DFT results

## RbCr(CO3)(OH)2 (Cmcm)
r2SCAN+U results
largest atomic magnetic moment: 2.45 μ_B
magnetization: 0.00 T
energy change from FM to the most stable non-FM ordering: -6 meV per magnetic atom

## CuNi4O8 (C2/m)
r2SCAN+U results
E_form: -0.81 eV/atom

## triclinic SiTe3Tl2 (P-1)
HSE results
calculated direct gap Eg^dir: 1.35 eV

## cubic CoGaMnRh (F-43m)
r²SCAN results
ρ_calc: 9.25 g/cm³
cohesive energy Ec: 4.50 eV/atom
DOS at the Fermi level: 0.27 per eV per atom